Computed values

| crystal | case | theory | remark | initial-state O 1s core-level binding energy shift relative to the O average in the defect-free film [eV] | O 1s BE shift (initial state only, same atom, defective minus pristine) [eV] |
|---|---|---|---|---|---|
| underdense amorphous InGaZnO₄ of density 4.75 g/cm³ | O atom (bonded to 3 In; 3.95 Å from the defect) at interstitial H (charge -1; as a hydroxyl; nearest metals Ga at 2.5 Å, Zn at 2.5 Å, Ga at 2.9 Å, Zn at 2.9 Å and Zn at 3.2 Å) | r2SCAN | not checked against measurements; a learned potential made the glass; metals trap two of the electrons, and in HSE06 such forms are almost never as stable as charge +1; includes a lasting rearrangement of the glass; without the cell's charged background, about 0.2 eV higher per unit of positive charge; with the core hole its sign may differ | -0.30 | -0.31 |